First-principles data

Calculations on a neutral Ti vacancy in MnTi2O4 (space group I41/amd) (28-atom cell, from the pure elements) with AM05 (remark: doubtful: it includes the strain energy of another functional's geometry) yield a formation energy of 1.70 eV. Calculations on Te_S[0] (next to 4 Cd) in Cd3ZnS3Te (space group P3m1, #156) (32-atom host supercell, chemical potentials taken from the elemental phases) with DFT-r2SCAN yield a formation energy of 0.84 eV. With SevenNet-0 (machine-learned potential), we obtain for V_O[0] (3-fold site) in La2ScPdO6 (space group C2/m, #12) (30-atom host supercell, chemical potentials taken from the elemental phases) a formation energy of 2.18 eV. Calculations on a neutral Ni vacancy in YNi2In (space group P63/mmc) (32-atom cell, from the pure elements) with DFT-HSE06 (remark: doubtful: it includes the strain energy of another functional's geometry) yield a formation energy of 0.71 eV. Calculations on V_As[0] (site 2 of 7) in In7AlPAs7 (space group Pmm2, #25) (32-atom host supercell, chemical potentials taken from the elemental phases) with DFT-PBEsol yield a formation energy of 2.07 eV. Calculations on a neutral N interstitial in W7Mo (space group R-3m) (32-atom cell, W-rich) with DFT-r2SCAN yield a formation energy of 1.30 eV. Calculations on In_Te[0] (site 4 of 6) in a sheet of BiIn2SbTe6 (20-atom host supercell, chemical potentials taken from the elemental phases) with DFT-PBEsol yield a formation energy of 1.49 eV. Calculations on a neutral Li interstitial in LiSnS2 (space group R-3m) (28-atom cell, from the pure elements) with DFT-r2SCAN (remark: doubtful: the cells may differ in a second way, such as a distortion that only some of them made, so their differences needn't come from the stated change) yield a formation energy of -1.34 eV. With DFT-HSE06, we obtain for Sr_Mg[0] (site 2 of 3) in SrCa2Mg9 (space group R-3m, #166) (48-atom host supercell, chemical potentials taken from the elemental phases) (remark: doubtful: it includes the strain energy of another functional's geometry) a formation energy of 0.84 eV. Calculations on V_In[0] (4-fold site) in RbIn4 (space group I4/mmm, #139) (supercell size: 25 atoms, chemical potential limit: In-rich) with DFT-PBEsol yield a formation energy of 1.02 eV. With DFT-HSE06, we obtain for V_O[0] (site 2 of 8) in ordered Mg0.875Zn0.125O (space group Cm, #8) (32-atom host supercell, chemical potentials taken from the elemental phases) a formation energy of 5.62 eV. Calculations on a neutral Ni-on-Al antisite (site 4 of 4) in Rh2Ni5Al7 (space group P2/m) (28-atom cell, from the pure elements) with SevenNet-0 (machine-learned potential) yield a formation energy of 0.97 eV. With r2SCAN+D3(BJ), we obtain for a neutral As vacancy (site 2 of 4) in Ga6NAs4Sb (space group Cm) (36-atom cell, from the pure elements) a formation energy of 1.90 eV. Calculations on V_Hf[0] in Hf2GeAs3 (space group P-4m2, #115) (24-atom host supercell, chemical potentials taken from the elemental phases) with DFT-PBEsol yield a formation energy of 4.50 eV. Calculations on a neutral In-on-Al antisite (site 2 of 2) in InAl3Sb4 (space group I-42m) (32-atom cell, from the pure elements) with PET-MAD-S 1.6+D3(BJ) (machine-learned potential) yield a formation energy of 0.14 eV. Calculations on V_Ga[0] (next to 1 As and 3 P) in In2GaP2As (space group Pm, #6) (24-atom host supercell, chemical potentials taken from the elemental phases) with DFT (LDA) (remark: doubtful: it includes the strain energy of another functional's geometry) yield a formation energy of 3.93 eV. Calculations on Ga_i[0] in SrAg3Ga (space group I4mm, #107) (25-atom host supercell, chemical potentials taken from the elemental phases) with DFT-PBEsol yield a formation energy of 0.37 eV. With BEEF-vdW, we obtain for a neutral Fe vacancy (site 2 of 2) in FeNi2 (space group P-62m) (27-atom cell, Fe-rich) (remark: doubtful: it includes the strain energy of another functional's geometry) a formation energy of 0.73 eV. Calculations on a neutral In vacancy (next to 2 As and 2 N) in In2Al2NAs3 (space group Amm2) (32-atom cell, from the pure elements) with r2SCAN-L (remark: doubtful: it includes the strain energy of another functional's geometry) yield a formation energy of 2.10 eV. Calculations on C_i[0] in Ni2Cu3Al3 (space group P-62m, #189) (24-atom host supercell, chemical potentials taken from the elemental phases) with MS-PBEl (remark: doubtful: it includes the strain energy of another functional's geometry) yield a formation energy of 2.43 eV. Calculations on Te_i[0] in ordered GeS0.5Te0.5 (space group Cc, #9) (32-atom host supercell, chemical potentials taken from the elemental phases) with DFT-HSE06 (remark: doubtful: it includes the strain energy of another functional's geometry) yield a formation energy of 2.30 eV. Calculations on In_Y[0] in YSc2In3N6 (space group P4mm, #99) (48-atom host supercell, chemical potentials taken from the elemental phases) with PET-OMat-S (machine-learned potential) yield a formation energy of 3.90 eV. Calculations on V_La[0] (8-fold site) in La5SnGe2 (space group Fmmm, #69) (32-atom host supercell, chemical potentials taken from the elemental phases) with DFT-HSE06 (remark: doubtful: it includes the strain energy of another functional's geometry) yield a formation energy of 1.80 eV. Calculations on V_Al[0] (13-fold site) in CoAl4 (space group I4/mmm, #139) (supercell size: 25 atoms, chemical potential limit: Co-rich) with DFT-HSE06 (remark: doubtful: it includes the strain energy of another functional's geometry) yield a formation energy of 2.06 eV. With r2SCAN+SOC, we obtain for V_In[0] in Ti3Ir4In (space group P4/mmm, #123) (32-atom host supercell, chemical potentials taken from the elemental phases) (remark: doubtful: it includes the strain energy of another functional's geometry) a formation energy of 1.76 eV. Calculations on a neutral vanadium-on-Ga antisite defect in full-Heusler VRu2Ga (32-atom host supercell, chemical potentials taken from the elemental phases) with DFT-r2SCAN yield a formation energy of 0.79 eV. Calculations on V_P[0] in BaScP2O8 (space group P-3m1, #164) (36-atom host supercell, chemical potentials taken from the elemental phases) with TM (remark: doubtful: it includes the strain energy of another functional's geometry) yield a formation energy of 13.90 eV. Calculations on a neutral Pt vacancy (site 1 of 4) in Ca2Pt7ZnP3 (space group I-4m2) (26-atom cell, from the pure elements) with MS0 (remark: doubtful: it includes the strain energy of another functional's geometry) yield a formation energy of 1.57 eV. With rev-vdW-DF2, we obtain for N_i[0] in TiWAl6 (space group C2/m, #12) (24-atom host supercell, chemical potentials taken from the elemental phases) (remark: doubtful: it includes the strain energy of another functional's geometry) a formation energy of -0.06 eV. With r2SCAN+SOC, we obtain for V_Cu[0] (site 1 of 5) in Cu14ZnIn (space group P4/mmm, #123) (32-atom host supercell, chemical potentials taken from the elemental phases) (remark: doubtful: it includes the strain energy of another functional's geometry) a formation energy of 1.17 eV. With DFT-PBEsol, we obtain for V_W[0] (site 3 of 4) in TaW4MoN6 (space group P3m1, #156) (48-atom host supercell, chemical potentials taken from the elemental phases) a formation energy of 1.65 eV. With DFT-r2SCAN, we obtain for H_i[0] in Sc8As3Te3Se (space group R-3m, #166) (30-atom host supercell, chemical potentials taken from the elemental phases) a formation energy of -0.61 eV.